{"compound": "amorphous Ga-Zn oxide (Ga:Zn = 2:1)", "system": "O atom (bonded to 3 Ga; 2.76 Å from the defect) at an O vacancy (charge 0; the missing O was bonded to 2 Ga and 1 Zn; nearest metals Zn at 1.6 Å, Ga at 1.7 Å, Ga at 2.4 Å, Ga at 3.1 Å and Ga at 3.2 Å)", "method": "DFT (r2SCAN)", "remark": "such values missed their lab check; a learned potential made the glass", "¹⁷O quadrupole coupling C_Q (eQV_zz/h) [MHz]": 6.58, "electric field gradient asymmetry parameter": 0.33}